Simulation summary

| Formula | Symmetry | Theory | Remark | Electron band mass [mₑ] |
|---|---|---|---|---|
| Cu2NiZrO4 | P2/m, no. 10 | DFT-PBEsol | doubtful | 1.18 |
| Ga2AlNP2 | I-4m2, no. 119 | DFT (r2SCAN) | - | 0.20 |
| Cu2InGaTe4 | I-42m, no. 121 | hybrid DFT (HSE06) | - | 0.08 |
| CsRb2LaI6 | R3 | rev-vdW-DF2 | doubtful | 3.28 |
| CsGeSbBr6 | P312, no. 149 | PBEsol+D3(BJ) | - | 0.64 |
| Cu2ZnSnS2Te2 | Fmm2 | hybrid DFT (HSE06) | - | 0.12 |
| Zn7SeTe6 | R3m, no. 160 | DFT (LDA) | - | 0.11 |
| Y2ScInN4 | Pmmm, no. 47 | DFT (r2SCAN) | - | 0.26 |